DFT results

At the MACE-MPA-0 (machine-learned potential) level, a CuZnO2(11-20) slab (space group P3m1, #156) (6.4 Å film) shows a surface energy of 0.70 J/m².

According to PBE, As_Ga^{×} (next to 2 As and 2 P) in In2Ga3P2As3 (space group Cm, #8) (30-atom cell, from the pure elements) (remark: doubtful: it includes the strain energy of another functional's geometry) has a formation energy of 2.05 eV.

According to PBEsol, a CuAu-type NaBi(1 1 0) slab (4.8 Å film) has a mean distance to the nearest neighbour of 3.197 Å, a distance between the film's outermost nuclei of 2.657 Å and a shortest distance between two atoms of 3.065 Å.

According to PBE, BaIr2P2 (space group I4/mmm) has a density of states within about 0.4 eV of the Fermi level of 0.459 states/eV per atom.

According to HSE03, SnO2 (space group P3121) has a computed band gap of 3.21 eV. In experiments on SnO2 (phase not stated), the band gap is 3.6 eV (macroscopic bulk).

At the PBEsol level, Ag_Ni in D03 Fe3Ni (1 in 8) shows a density of states within about 0.4 eV of the Fermi level of 1.015 states/eV per atom, a spin polarisation near the Fermi level of -52.55 %, a net spin moment of the cell of 68.07 μB and a largest spin moment on one atom of 2.708 μB.

At the PBEsol level, Mn9Cu3CN2 (space group P-3m1, #164) shows a formation energy of -0.10 eV per atom.

According to SevenNet-l3i5 (machine-learned potential), Ti2GaSi (space group Pmc21) has a lowest optical phonon at the zone centre (negative if imaginary) of 116.4 cm⁻¹.

According to PBE, SnSi7 (space group R3m, #160) (under +1% of biaxial strain in the (0001) plane) has a lattice constant a of 4.004 Å and a lattice constant c of 38.87 Å.

At the PBE level, a sheet of GeBiSbTe4 (remark: doubtful: it includes the strain energy of another functional's geometry) shows a formation energy of -0.12 eV per atom.

According to LDA, Ga_P^{×} (next to 2 Al, 1 Ga and 1 In) in In2Ga2AlP5 (space group Cm, #8) (30-atom cell, from the pure elements) (remark: doubtful: it includes the strain energy of another functional's geometry) has a formation energy of 2.83 eV.

At the MACE-MPA-0 (machine-learned potential) level, Al4SnGeSi2O14 (space group Cm) shows a highest zone-centre vibration of the computed cell of 1103 cm⁻¹.